DFT results

[r2SCAN meta-GGA] cubic HfC (space group Fm-3m), tungsten diffusing interstitially: Q_Bader(W), lowest-energy state = 1.11 e, W magnetic moment in the lowest-energy configuration = 0 μB, relaxation volume Ω_rel of the lowest-energy state = 29.4 Å3, shortest W–C interatomic distance in the most stable configuration = 1.97 Å, shortest W–Hf interatomic distance in the most stable configuration = 2.49 Å
[RPBE//rev-vdW-DF2] the reaction cyclo[C(CH3)(SiH2)CHCHCHCH]* → (MeCp)* + SiH2* on Si-terminated ZrSi2(021) (axes c < a < b): energy barrier for the surface reaction from the adsorbed initial state = 0.65 eV
[ωB97X-D3(BJ)] TS of the protolysis MoI4(g) + N2H4(g) → Mo(NH2NH)I3(g) + HI(g), triplet PES: forming H–I bond length = 1.81 Å, Mayer bond order of the incipient H···I bond = 0.71
[r2SCAN on HSE06 geometries] cubic Y2O3, missing yttrium atom next to nitrogen incorporated on the oxygen sublattice, charge -1, spin 1/2, on the Y site with 6 O at a mean 2.28 Å, about C1 symmetry, nucleus: Y with 5 O at 2.25 to 2.30 Å and 1 N at 2.41 Å, 2.41 Å from the atom with the most spin (remark: this charge is never the stable one): site spin magnetisation (Voronoi-cell integration) = 0.004 electrons
[DFT (PBEsol)] lithium diffusion along the Σ5 (310)[001] symmetric tilt grain boundary in fcc rhodium (remark: the same calculation in r2SCAN missed its lab check): energy of substitutional Li relative to the lowest-energy Li configuration there = 0.00 eV, energy of substitutional Li paired with an Rh-site vacancy, relative to the lowest-energy Li state there = 1.38 eV, energy of the Li interstitial/interstitialcy relative to the lowest-energy Li configuration there = 0.32 eV
[DD-RSH-CAM] ceria (CeO2) (space group Fm-3m), gold incorporated on the cerium sublattice (remark: spin-orbit coupling matters here, and is left out; less sure for a partly filled d or f shell; r2SCAN misplaces the host's 4f levels): (1-/1+) charge transition level above the VBM = 1.13 eV, (1-/1+) charge transition level below the CBM = 4.01 eV
[PBE0-D3(BJ) on r2SCAN+rVV10 geometries] amorphous GeSe, one H2 molecule, at one cell's lowest site, centred 2.78 Å from the nearest atom of the undisturbed glass, closest contact H to Se 2.73 Å (remark: not checked against measurements; a learned potential made the glass): energy of solution from the gas phase (negative if energetically favourable) = -0.04 eV
[PBE0-D3(BJ)//ωB97X-D3(BJ)] the gas-phase dissociative ionization e⁻ + YCl3(thf) → YCl2(thf)⁺ + Cl + 2 e⁻, thf: tetrahydrofuran (remark: not checked against measurements): thermochemical onset at 0 K = 10.85 eV
[DFT (PBEsol)] adsorbate-free Ir(111), band of the antisymmetric C-H stretch of CH3 bonded to C (mixed with the symmetric C-H stretch of CH2 bonded to C and Ir; 2 modes per cell) at the reacting site before the step Et* + H* → C2H6 (earlier: C2H6 dissociates at a bond to H), simulation cell of 1.0 nm² (remark: such values missed their lab check in r2SCAN+rVV10): intensity-weighted mean harmonic frequency = 2956 cm⁻¹
[r2SCAN-D4//ωB97X-D3(BJ)] gas-phase dissociation MgCp(SiH3) → MgCp + SiH3 (remark: not checked against measurements): BDE at 0 K = 2.43 eV
[r2SCAN meta-GGA] hydrogen interstitial defect in a-In-Mg-O, In/Mg = 5/1, q = +1, O–H group with O–Mg = 2.06 Å, O–In = 2.26, 2.34 Å, H···O = 1.87 Å to the next O (remark: a learned potential made the glass; this method's wavenumbers just missed their lab check): ω(O-H), harmonic stretch = 3548 cm⁻¹, O–H distance = 0.975 Å, Bader charge on H = 0.58 e
[r2SCAN meta-GGA] amorphous In-Ga-Zn oxide (In:Ga:Zn = 2:1:2), O atom (bonded to 2 In and 1 Zn; 3.34 Å from the defect) at an O vacancy (charge +2; the missing O was bonded to 3 In; nearest metals In at 2.3 Å, In at 2.4 Å, In at 2.5 Å, Zn at 3.2 Å and In at 3.4 Å) (remark: such values missed their lab check; a learned potential made the glass; includes a lasting rearrangement of the glass): oxygen-17 quadrupolar coupling C_Q = 4.47 MHz, electric field gradient asymmetry parameter = 0.41